Relaxed structures from a DFT study of Os on Al's site in Al2O3 (R-3c)

They can include metastable forms and reference structures, such as a clean host or a free molecule. Learned potentials proposed many of the starting structures, and made any amorphous part.

A periodic cell (Al75O114Os, charge +1, net moment 2 μB), relaxed in HSE06:
190
Lattice="4.7529 10.9763 -4.3267 7.1293 -9.6043 -4.3267 -11.8822 -1.372 -4.3267" pbc="T T T"
O -0.73 -1.486 -11.897
O 1.647 0.114 -11.9
O -0.921 1.372 -11.899
Al -0.002 -0.002 -11.061
Al 0.001 -2.745 -10.574
Al -2.378 1.372 -10.575
Al 2.376 1.372 -10.584
O -1.643 -5.37 -9.732
O -3.829 -4.119 -9.738
O 0.923 -4.114 -9.732
O -1.648 -2.855 -9.736
O 3.106 -2.856 -9.734
O -4.026 -1.261 -9.737
O 0.726 -1.259 -9.737
O 5.48 -1.262 -9.734
O -1.457 0 -9.736
O 3.297 0.001 -9.737
O -4.026 1.259 -9.734
O 0.728 1.261 -9.737
O 5.48 1.259 -9.738
O -1.65 2.857 -9.737
O 3.103 2.856 -9.738
O -3.83 4.114 -9.733
O 0.922 4.119 -9.743
O -1.649 5.376 -9.733
Al -4.755 -5.485 -8.891
Al 0.005 -5.483 -8.887
Al -2.378 -1.374 -8.897
Al 2.376 -1.374 -8.912
Al 7.131 -1.374 -8.897
Al -4.746 2.746 -8.89
Al -0.004 2.748 -8.915
Al 4.756 2.747 -8.912
Al -2.375 6.857 -8.888
Al -4.754 -8.23 -8.397
Al -2.377 -4.115 -8.412
Al 2.375 -4.117 -8.413
Al -4.741 0.009 -8.41
Al -0.013 -0.001 -8.423
Al 4.762 -0.009 -8.424
Al 9.506 -0.002 -8.412
Al -2.378 4.12 -8.414
Al 2.381 4.132 -8.428
Al -4.757 8.23 -8.4
O -0.923 -9.605 -7.575
O -3.103 -8.344 -7.576
O -5.483 -6.748 -7.57
O -0.728 -6.749 -7.574
O -3.298 -5.487 -7.575
O 1.455 -5.486 -7.57
O -5.482 -4.228 -7.571
O -0.729 -4.229 -7.571
O 4.022 -4.224 -7.569
O -3.103 -2.633 -7.573
O 1.642 -2.631 -7.574
O 6.4 -2.633 -7.573
O -5.653 -1.377 -7.57
O -0.922 -1.37 -7.572
O 3.827 -1.369 -7.568
O 8.584 -1.373 -7.573
O -3.102 -0.111 -7.574
O 1.646 -0.113 -7.581
O 6.402 -0.114 -7.572
O -5.468 1.492 -7.568
O -0.73 1.489 -7.576
O 4.033 1.483 -7.585
O 8.78 1.482 -7.57
O -3.292 2.748 -7.57
O 6.213 2.739 -7.573
O 1.448 2.756 -7.592
O -5.477 4.006 -7.568
O -0.726 4.013 -7.574
O 4.031 4.005 -7.578
O 8.777 4.003 -7.57
O -7.856 5.597 -7.57
O -3.103 5.601 -7.569
O 1.65 5.601 -7.573
O -5.674 6.858 -7.565
O -0.922 6.863 -7.57
O -3.106 8.121 -7.572
Al 2.375 1.388 -6.859
Al -7.13 -6.861 -6.729
Al -2.377 -6.857 -6.737
Al 2.374 -6.859 -6.729
Al -4.746 -2.752 -6.727
Al -0.013 -2.748 -6.732
Al 4.755 -2.744 -6.731
Al 9.509 -2.734 -6.729
Al -7.1 1.405 -6.707
Al -2.381 1.37 -6.732
Al 7.139 1.363 -6.732
Al -4.751 5.49 -6.728
Al 0.002 5.501 -6.733
Al 4.755 5.494 -6.735
Al -2.375 9.604 -6.735
Al -4.755 -5.487 -6.25
Al -2.386 -1.377 -6.256
Al 2.362 -1.409 -6.277
Al 7.138 -1.377 -6.256
Al -0.031 2.772 -6.279
Al 4.796 2.756 -6.273
Al 2.376 6.873 -6.259
Al 2.375 -9.602 -6.248
Al 0.001 -5.487 -6.249
Al 4.739 -5.479 -6.246
Al -7.115 -1.375 -6.221
Al -9.503 2.768 -6.219
Al -4.741 2.752 -6.247
Al 7.129 6.848 -6.246
Al -2.376 6.859 -6.249
O 0.858 1.336 -5.458
O 3.112 2.696 -5.468
O 3.102 -8.12 -5.405
O 0.921 -6.858 -5.41
O 5.664 -6.859 -5.403
O -1.649 -5.597 -5.411
O 3.1 -5.598 -5.406
O 7.852 -5.6 -5.403
O -8.776 -4.011 -5.405
O -4.026 -4.005 -5.41
O 0.727 -4.003 -5.407
O 5.477 -4.004 -5.406
O -6.207 -2.749 -5.405
O -1.456 -2.742 -5.411
O 3.295 -2.743 -5.407
O -8.779 -1.485 -5.414
O -4.028 -1.486 -5.407
O 0.729 -1.481 -5.406
O 5.491 -1.493 -5.411
O -6.394 0.118 -5.396
O -1.67 0.107 -5.41
O 3.139 0.098 -5.433
O -8.587 1.375 -5.418
O -3.832 1.376 -5.405
O 5.67 1.371 -5.406
O -6.398 2.639 -5.409
O -1.651 2.634 -5.407
O -4.023 4.232 -5.405
O 0.733 4.218 -5.404
O 5.486 4.231 -5.407
O -1.452 5.486 -5.406
O 3.306 5.51 -5.416
O 0.73 6.744 -5.409
O 5.484 6.747 -5.406
O 3.102 8.346 -5.407
O 0.918 9.603 -5.409
Al 4.745 -8.233 -4.56
Al -2.378 -4.112 -4.572
Al 2.374 -4.119 -4.563
Al -9.507 -0.001 -4.57
Al -4.748 0.001 -4.562
Al -0.064 -0.044 -4.558
Al -2.38 4.118 -4.564
Al 2.38 4.196 -4.577
Al 4.749 8.227 -4.561
Al 4.824 -0.03 -4.549
Al 2.379 -6.86 -4.087
Al 0.002 -2.757 -4.083
Al 4.752 -2.755 -4.084
Al -4.755 -2.742 -4.086
Al -7.126 1.371 -4.076
Al -2.388 1.378 -4.085
Os 2.36 1.379 -4.142
Al -0.012 5.49 -4.083
Al 4.767 5.494 -4.086
O 4.03 -1.253 -3.25
O 3.82 4.113 -3.256
O 1.649 -5.381 -3.244
O -0.923 -4.117 -3.248
O 3.831 -4.118 -3.243
O -3.108 -2.857 -3.246
O 1.649 -2.867 -3.24
O -5.48 -1.26 -3.244
O -0.748 -1.276 -3.243
O 1.415 -0.091 -3.216
O -3.3 0.003 -3.243
O -5.48 1.263 -3.24
O -0.725 1.251 -3.249
O 4.114 1.265 -3.206
O -3.105 2.859 -3.242
O 1.606 2.894 -3.214
O -0.927 4.116 -3.239
O 1.648 5.382 -3.245
Al -2.392 -1.375 -2.401
Al 2.395 -1.411 -2.374
Al -0.055 2.743 -2.365
Al -0.019 -0.02 -1.896
O 0.918 -1.382 -1.067
O -1.658 -0.112 -1.077
O 0.723 1.479 -1.091

A periodic cell (Al75O114Os, net moment 1 μB), relaxed in HSE06:
190
Lattice="4.7529 10.9763 -4.3267 7.1293 -9.6043 -4.3267 -11.8822 -1.372 -4.3267" pbc="T T T"
O -0.726 -1.486 -11.897
O 1.655 0.105 -11.896
O -0.852 1.393 -11.822
Al 0.022 -0.023 -11.035
Al -0.002 -2.753 -10.578
Al 2.376 1.373 -10.575
Al -2.377 1.372 -10.493
O -1.644 -5.371 -9.737
O -3.83 -4.113 -9.734
O 0.922 -4.117 -9.735
O -1.65 -2.854 -9.734
O 3.104 -2.856 -9.736
O -4.036 -1.265 -9.719
O 0.726 -1.268 -9.732
O 5.478 -1.262 -9.736
O -1.452 -0.005 -9.711
O 3.291 -0.005 -9.736
O -4.032 1.259 -9.711
O 0.736 1.254 -9.719
O 5.463 1.251 -9.74
O -1.647 2.862 -9.711
O 3.101 2.856 -9.734
O -3.831 4.127 -9.719
O 0.92 4.115 -9.734
O -1.642 5.379 -9.732
Al -4.752 -5.484 -8.898
Al 0 -5.488 -8.894
Al -2.381 -1.379 -8.884
Al 2.376 -1.375 -8.893
Al 7.126 -1.372 -8.893
Al 0.008 2.744 -8.884
Al 4.748 2.743 -8.898
Al -4.757 2.752 -8.884
Al -2.374 6.861 -8.893
Al -4.731 -8.213 -8.424
Al -2.376 -4.117 -8.413
Al 2.376 -4.115 -8.416
Al -4.754 0 -8.398
Al 0 -0.001 -8.398
Al 4.748 0 -8.417
Al 9.511 -0.029 -8.425
Al -2.376 4.117 -8.398
Al 2.377 4.117 -8.413
Al -4.751 8.228 -8.417
O -0.924 -9.607 -7.574
O -3.095 -8.342 -7.571
O -5.48 -6.746 -7.571
O -0.733 -6.746 -7.577
O -3.297 -5.485 -7.568
O 1.451 -5.485 -7.576
O -5.48 -4.226 -7.573
O -0.728 -4.226 -7.572
O 4.023 -4.22 -7.573
O -3.104 -2.633 -7.569
O 1.649 -2.633 -7.575
O 6.401 -2.629 -7.574
O -5.676 -1.372 -7.568
O -0.922 -1.374 -7.566
O 3.83 -1.37 -7.573
O 8.582 -1.381 -7.571
O -3.105 -0.112 -7.563
O 1.649 -0.114 -7.568
O 6.393 -0.114 -7.569
O -5.482 1.485 -7.566
O -0.728 1.484 -7.563
O 4.022 1.484 -7.573
O -3.298 2.744 -7.563
O 1.456 2.745 -7.569
O 6.205 2.743 -7.571
O -5.482 4.005 -7.569
O -0.726 4.005 -7.566
O 4.022 4.004 -7.568
O -7.855 5.597 -7.568
O -3.103 5.601 -7.568
O 1.647 5.598 -7.572
O -5.673 6.858 -7.573
O -0.921 6.861 -7.575
O -3.105 8.118 -7.573
O 8.761 1.413 -7.496
O 8.725 4.055 -7.495
Al -2.375 -6.859 -6.73
Al 2.355 -6.864 -6.746
Al -7.121 -6.829 -6.708
Al -4.754 -2.744 -6.73
Al 0.002 -2.743 -6.731
Al 4.755 -2.733 -6.732
Al 9.505 -2.746 -6.73
Al -7.13 1.37 -6.731
Al -2.377 1.372 -6.719
Al 2.376 1.371 -6.73
Al 7.098 1.364 -6.708
Al -4.753 5.489 -6.73
Al -0.002 5.489 -6.731
Al 4.751 5.489 -6.73
Al -2.387 9.601 -6.732
Al 2.356 -9.631 -6.266
Al -4.745 -5.486 -6.251
Al -0.011 -5.48 -6.251
Al 4.74 -5.458 -6.265
Al -7.13 -1.373 -6.251
Al 2.377 -1.372 -6.251
Al -9.494 2.75 -6.251
Al 4.746 2.75 -6.251
Al 2.375 6.847 -6.251
Al -2.377 6.861 -6.251
Al -2.376 -1.374 -6.244
Al 7.13 -1.373 -6.249
Al -4.755 2.744 -6.244
Al 0.001 2.745 -6.244
Al 7.128 6.86 -6.249
O 2.966 -8.118 -5.46
O 5.745 -6.742 -5.46
O 0.886 -6.842 -5.407
O -1.657 -5.598 -5.41
O 3.1 -5.6 -5.405
O 7.89 -5.579 -5.407
O -8.771 -4.008 -5.409
O -4.026 -4.003 -5.409
O 0.729 -4.002 -5.411
O 5.481 -3.985 -5.414
O -6.208 -2.744 -5.409
O -1.456 -2.748 -5.412
O 3.297 -2.742 -5.41
O -8.776 -1.485 -5.41
O -4.027 -1.483 -5.406
O 0.731 -1.484 -5.416
O 5.479 -1.476 -5.409
O -6.405 0.109 -5.416
O -1.651 0.111 -5.405
O 3.104 0.112 -5.409
O -8.583 1.369 -5.411
O -3.831 1.374 -5.405
O 0.921 1.37 -5.406
O 5.667 1.377 -5.405
O -6.405 2.635 -5.412
O -1.648 2.631 -5.405
O 3.102 2.632 -5.409
O -4.024 4.228 -5.406
O 0.731 4.229 -5.412
O 5.482 4.228 -5.407
O -1.457 5.492 -5.416
O 3.299 5.481 -5.41
O 0.724 6.748 -5.411
O 5.482 6.746 -5.408
O 3.105 8.305 -5.407
O 0.923 9.601 -5.405
Al -2.377 -4.116 -4.568
Al 2.378 -4.113 -4.566
Al -9.504 -0.003 -4.566
Al -4.758 0.004 -4.571
Al -0.002 -0.007 -4.571
Al 4.75 0.002 -4.566
Al -2.37 4.118 -4.571
Al 2.376 4.115 -4.568
Al 4.756 8.229 -4.572
Os 4.752 -8.232 -4.523
Al 2.349 -6.85 -4.098
Al 0.004 -2.752 -4.094
Al -4.754 -2.745 -4.089
Al 4.755 -2.74 -4.09
Al -7.139 1.372 -4.094
Al -2.377 1.372 -4.075
Al 2.377 1.372 -4.089
Al 0.004 5.496 -4.094
Al 4.752 5.488 -4.086
O -0.922 -4.122 -3.25
O -0.716 -1.274 -3.271
O -5.499 1.257 -3.271
O -0.916 4.133 -3.271
O 1.653 5.379 -3.25
O 1.642 -5.37 -3.245
O 3.834 -4.108 -3.242
O -3.105 -2.861 -3.249
O 1.652 -2.857 -3.248
O -5.487 -1.266 -3.246
O 4.027 -1.26 -3.247
O -3.3 -0.003 -3.24
O 1.463 -0.003 -3.246
O -0.724 1.26 -3.24
O 4.024 1.26 -3.248
O -3.106 2.859 -3.24
O 1.653 2.857 -3.249
O 3.834 4.115 -3.245
Al -2.363 -1.388 -2.42
Al 2.384 -1.379 -2.405
Al 0.007 2.764 -2.42
Al 0.032 -0.004 -1.939
O 0.938 -1.383 -1.087
O -1.582 -0.232 -1.134
O 0.729 1.487 -1.078

A periodic cell (Al75O114Os, charge -1), relaxed in HSE06:
190
Lattice="4.7529 10.9763 -4.3267 7.1293 -9.6043 -4.3267 -11.8822 -1.372 -4.3267" pbc="T T T"
O -0.724 -1.48 -11.898
O 1.672 0.092 -11.859
O -0.929 1.371 -11.867
Al 0.005 0.002 -11.053
Al -0.001 -2.741 -10.579
Al -2.373 1.374 -10.562
Al 2.372 1.374 -10.562
O -1.642 -5.368 -9.739
O -3.832 -4.096 -9.725
O 0.919 -4.114 -9.736
O -1.647 -2.851 -9.736
O 3.097 -2.847 -9.743
O -4.026 -1.261 -9.738
O 0.724 -1.261 -9.73
O 5.479 -1.255 -9.737
O -1.457 -0.002 -9.727
O 3.301 0.002 -9.728
O -4.026 1.256 -9.728
O 0.727 1.259 -9.72
O 5.48 1.26 -9.738
O -1.65 2.857 -9.72
O 3.106 2.856 -9.727
O -3.832 4.119 -9.73
O 0.922 4.116 -9.72
O -1.65 5.379 -9.727
Al -4.76 -5.453 -8.864
Al -0.005 -5.488 -8.898
Al -2.379 -1.373 -8.896
Al 2.375 -1.37 -8.892
Al 7.128 -1.368 -8.893
Al -4.75 2.744 -8.892
Al 0 2.744 -8.875
Al 4.754 2.743 -8.896
Al -2.376 6.862 -8.896
Al -4.753 -8.232 -8.407
Al -2.374 -4.117 -8.413
Al 2.362 -4.111 -8.413
Al -4.754 0 -8.414
Al -0.002 -0.001 -8.408
Al 4.753 -0.001 -8.414
Al 9.51 -0.007 -8.417
Al -2.377 4.118 -8.408
Al 2.377 4.115 -8.408
Al -4.755 8.23 -8.413
O -0.911 -9.601 -7.566
O -0.733 -6.747 -7.571
O 1.446 -5.489 -7.574
O -5.489 -4.221 -7.566
O -0.727 -4.226 -7.572
O 3.977 -4.2 -7.571
O -3.106 -2.631 -7.572
O 1.639 -2.626 -7.573
O 6.402 -2.61 -7.577
O -5.668 -1.377 -7.574
O -0.923 -1.378 -7.577
O 3.83 -1.371 -7.572
O 8.588 -1.371 -7.571
O -3.111 -0.114 -7.58
O 1.65 -0.11 -7.57
O 6.402 -0.104 -7.574
O -5.479 1.484 -7.572
O -0.727 1.483 -7.566
O 4.03 1.48 -7.58
O 8.775 1.473 -7.566
O -3.297 2.742 -7.57
O 1.455 2.746 -7.566
O 6.208 2.742 -7.572
O -5.471 4.009 -7.573
O -0.73 4.004 -7.566
O 4.031 4.006 -7.577
O -7.854 5.608 -7.574
O -3.109 5.604 -7.577
O 1.646 5.6 -7.57
O -5.674 6.858 -7.572
O -0.92 6.866 -7.58
O -3.103 8.121 -7.572
O -3.099 -8.35 -7.541
O -5.478 -6.741 -7.541
O -3.293 -5.458 -7.532
O 8.749 3.994 -7.532
Al -7.131 -6.866 -6.727
Al -2.381 -6.857 -6.727
Al 2.378 -6.856 -6.726
Al 4.75 -2.751 -6.737
Al -4.754 -2.745 -6.727
Al -0.004 -2.743 -6.729
Al 9.509 -2.748 -6.726
Al -7.135 1.377 -6.737
Al -2.375 1.364 -6.728
Al 2.382 1.378 -6.728
Al 7.13 1.372 -6.727
Al -4.751 5.491 -6.729
Al -0.009 5.49 -6.728
Al 4.754 5.484 -6.729
Al -2.377 9.605 -6.727
Al 2.375 -9.606 -6.253
Al -0.003 -5.49 -6.253
Al 4.772 -5.497 -6.264
Al -7.127 -1.372 -6.253
Al -2.383 -1.381 -6.259
Al 2.374 -1.371 -6.25
Al 7.128 -1.37 -6.253
Al -9.523 2.732 -6.264
Al -4.752 2.745 -6.25
Al 4.763 2.744 -6.259
Al -2.382 6.87 -6.259
Al 2.376 6.858 -6.25
Al 7.131 6.859 -6.253
Al -4.753 -5.493 -6.235
Al 0 2.744 -6.22
O 3.086 -8.13 -5.398
O 0.916 -6.86 -5.409
O -1.647 -5.602 -5.403
O 3.092 -5.597 -5.412
O -8.776 -4.009 -5.409
O -4.029 -4.003 -5.401
O 0.726 -4.007 -5.409
O 5.479 -3.996 -5.404
O -1.46 -2.755 -5.417
O -6.209 -2.744 -5.411
O 3.293 -2.74 -5.404
O -8.761 -1.494 -5.398
O -4.03 -1.487 -5.411
O 0.724 -1.49 -5.413
O 5.479 -1.481 -5.41
O -6.399 0.111 -5.41
O -1.665 0.091 -5.446
O 3.109 0.107 -5.41
O -8.577 1.369 -5.404
O -3.839 1.37 -5.41
O 0.926 1.365 -5.408
O 5.679 1.37 -5.411
O -6.396 2.634 -5.404
O -1.658 2.631 -5.408
O 3.129 2.629 -5.446
O -4.029 4.233 -5.413
O 0.73 4.236 -5.408
O 5.491 4.229 -5.417
O -1.466 5.512 -5.446
O 3.303 5.489 -5.413
O 5.483 6.749 -5.409
O 0.729 6.756 -5.41
O 3.102 8.338 -5.404
O 0.919 9.602 -5.41
O 5.546 -6.835 -5.279
O 7.942 -5.502 -5.279
Al -2.378 -4.119 -4.566
Al 2.378 -4.12 -4.571
Al -4.757 -0.003 -4.567
Al -0.022 -0.014 -4.575
Al 4.756 -0.001 -4.567
Al -2.378 4.141 -4.575
Al 2.398 4.104 -4.575
Al 4.755 8.236 -4.571
Al 4.725 -8.255 -4.538
Al -9.473 -0.012 -4.538
Al 2.375 -6.857 -4.086
Al 0.002 -2.759 -4.086
Al -4.753 -2.743 -4.087
Al 4.744 -2.744 -4.091
Al -7.126 1.379 -4.091
Al -2.392 1.374 -4.09
Al 2.382 1.357 -4.09
Al 0.009 5.5 -4.09
Al 4.764 5.498 -4.086
O -3.318 -0.011 -3.25
O -0.799 1.108 -3.311
O 4.044 1.248 -3.251
O 1.816 2.87 -3.311
O -1.018 4.254 -3.311
O 1.646 -5.376 -3.245
O -0.922 -4.127 -3.247
O 3.833 -4.121 -3.244
O -3.105 -2.858 -3.245
O 1.654 -2.863 -3.247
O -5.488 -1.264 -3.247
O -0.728 -1.316 -3.244
O 4.024 -1.264 -3.244
O 1.459 -0.01 -3.244
O -5.484 1.263 -3.244
O -3.115 2.857 -3.244
O 3.879 4.144 -3.244
O 1.654 5.385 -3.244
Al -2.37 -1.37 -2.41
Al 2.371 -1.373 -2.4
Os 0 2.744 -2.301
Al -0.003 0.021 -1.938
O 0.924 -1.383 -1.085
O -1.656 -0.117 -1.078
O 0.769 1.361 -0.952

A periodic cell (Al75O114Os, charge +1, net moment 2 μB), relaxed in DD-r2SCAN (32.2% exact exchange):
190
Lattice="4.7188 10.8976 -4.2966 7.0782 -9.5354 -4.2966 -11.797 -1.3622 -4.2966" pbc="T T T"
O -0.725 -1.475 -11.814
O 1.635 0.112 -11.818
O -0.914 1.361 -11.816
Al -0.002 -0.003 -10.983
Al 0.001 -2.726 -10.501
Al -2.361 1.362 -10.503
Al 2.359 1.362 -10.511
O -1.631 -5.333 -9.665
O -3.803 -4.089 -9.67
O 0.915 -4.085 -9.664
O -1.636 -2.835 -9.668
O 3.084 -2.835 -9.666
O -3.997 -1.253 -9.67
O 0.721 -1.251 -9.669
O 5.441 -1.254 -9.666
O -1.447 0 -9.668
O 3.272 0.001 -9.669
O -3.997 1.25 -9.666
O 0.723 1.252 -9.67
O 5.441 1.25 -9.671
O -1.638 2.835 -9.67
O 3.081 2.834 -9.67
O -3.803 4.084 -9.665
O 0.914 4.089 -9.675
O -1.637 5.338 -9.665
Al -0.004 2.728 -8.852
Al -4.722 -5.445 -8.828
Al 0.005 -5.444 -8.825
Al -2.361 -1.365 -8.834
Al 2.359 -1.365 -8.848
Al 7.08 -1.364 -8.834
Al -4.712 2.725 -8.827
Al 4.722 2.727 -8.849
Al -2.358 6.807 -8.825
Al -2.36 -4.086 -8.354
Al 2.358 -4.088 -8.355
Al -4.707 0.009 -8.353
Al -0.013 -0.002 -8.365
Al 4.728 -0.009 -8.366
Al 9.437 -0.002 -8.354
Al -2.361 4.09 -8.356
Al 2.364 4.102 -8.37
Al -4.72 -8.171 -8.34
Al -4.724 8.17 -8.342
O -0.916 -9.537 -7.523
O -3.081 -8.284 -7.524
O -5.444 -6.7 -7.517
O -0.723 -6.702 -7.521
O -3.274 -5.448 -7.522
O 1.445 -5.448 -7.517
O -5.444 -4.198 -7.519
O -0.724 -4.199 -7.518
O 3.993 -4.193 -7.517
O -3.081 -2.616 -7.52
O 1.63 -2.614 -7.521
O 6.354 -2.614 -7.52
O -5.611 -1.369 -7.518
O -0.915 -1.361 -7.519
O 3.8 -1.359 -7.515
O 8.523 -1.363 -7.52
O -3.08 -0.111 -7.521
O 1.634 -0.112 -7.529
O 6.355 -0.113 -7.519
O -5.429 1.48 -7.515
O -0.725 1.477 -7.523
O 4.003 1.472 -7.532
O 8.716 1.471 -7.518
O -3.267 2.727 -7.517
O 1.438 2.736 -7.539
O 6.169 2.719 -7.521
O -5.438 3.977 -7.515
O -0.722 3.984 -7.521
O 4.001 3.977 -7.525
O 8.714 3.975 -7.517
O -7.8 5.555 -7.518
O -3.081 5.56 -7.516
O 1.637 5.559 -7.52
O -5.633 6.808 -7.512
O -0.915 6.813 -7.517
O -3.084 8.063 -7.519
Al 2.357 1.377 -6.811
Al -7.079 -6.813 -6.681
Al -2.36 -6.809 -6.689
Al 2.357 -6.811 -6.681
Al -4.711 -2.733 -6.679
Al -0.012 -2.729 -6.684
Al 4.721 -2.725 -6.683
Al 9.441 -2.715 -6.681
Al -7.048 1.394 -6.659
Al -2.364 1.36 -6.685
Al 7.087 1.353 -6.684
Al -4.717 5.45 -6.68
Al 0.002 5.46 -6.685
Al 4.72 5.454 -6.687
Al -2.358 9.535 -6.687
Al 2.358 -9.533 -6.205
Al -4.721 -5.449 -6.207
Al 0.001 -5.448 -6.207
Al 4.704 -5.44 -6.203
Al -7.063 -1.366 -6.179
Al -2.37 -1.368 -6.213
Al 2.345 -1.398 -6.233
Al 7.086 -1.367 -6.213
Al -9.436 2.748 -6.177
Al -4.707 2.732 -6.204
Al 4.76 2.736 -6.23
Al -0.031 2.751 -6.236
Al -2.359 6.809 -6.206
Al 2.359 6.824 -6.217
Al 7.078 6.798 -6.204
O 3.08 -8.062 -5.368
O 0.914 -6.81 -5.372
O 5.622 -6.81 -5.366
O -1.637 -5.557 -5.374
O 3.078 -5.558 -5.368
O 7.795 -5.559 -5.364
O -8.713 -3.984 -5.367
O -3.997 -3.978 -5.372
O 0.722 -3.975 -5.37
O 5.438 -3.977 -5.368
O -6.164 -2.729 -5.367
O -1.446 -2.723 -5.374
O 3.271 -2.723 -5.369
O -8.717 -1.474 -5.378
O -3.998 -1.475 -5.369
O 0.724 -1.471 -5.369
O 5.452 -1.483 -5.374
O -6.347 0.116 -5.357
O -1.658 0.104 -5.373
O 3.116 0.098 -5.395
O 0.851 1.325 -5.421
O -8.526 1.363 -5.381
O -3.805 1.366 -5.368
O 5.629 1.361 -5.368
O -6.352 2.62 -5.371
O -1.639 2.615 -5.369
O 3.09 2.678 -5.428
O -3.994 4.2 -5.367
O 0.727 4.187 -5.367
O 5.447 4.2 -5.37
O -1.443 5.446 -5.369
O 3.282 5.471 -5.379
O 0.725 6.696 -5.371
O 5.445 6.699 -5.368
O 3.079 8.285 -5.369
O 0.91 9.534 -5.371
Al 4.711 -8.175 -4.527
Al -2.362 -4.083 -4.539
Al 2.357 -4.09 -4.53
Al -9.439 -0.001 -4.537
Al -4.714 0 -4.529
Al -0.066 -0.046 -4.526
Al 4.792 -0.031 -4.517
Al -2.363 4.089 -4.531
Al 2.363 4.169 -4.545
Al 4.715 8.167 -4.528
Al 2.362 -6.811 -4.059
Al -4.721 -2.723 -4.058
Al 0.001 -2.738 -4.055
Al 4.717 -2.735 -4.056
Al -2.371 1.368 -4.058
Os 2.342 1.369 -4.109
Al -0.013 5.451 -4.055
Al 4.733 5.454 -4.058
Al -7.075 1.36 -4.048
O 1.637 -5.344 -3.221
O -0.916 -4.088 -3.226
O 3.804 -4.089 -3.22
O -3.087 -2.837 -3.223
O 1.636 -2.847 -3.217
O -5.441 -1.252 -3.221
O -0.745 -1.269 -3.221
O 4 -1.245 -3.228
O 1.402 -0.096 -3.191
O -3.275 0.003 -3.22
O -0.719 1.243 -3.227
O -5.441 1.254 -3.217
O 4.089 1.256 -3.183
O -3.084 2.837 -3.219
O 1.592 2.878 -3.19
O -0.921 4.087 -3.217
O 3.793 4.082 -3.233
O 1.635 5.345 -3.223
Al -2.376 -1.365 -2.383
Al 2.377 -1.403 -2.356
Al -0.056 2.724 -2.348
Al -0.018 -0.021 -1.884
O 0.911 -1.374 -1.058
O -1.645 -0.111 -1.07
O 0.718 1.467 -1.083
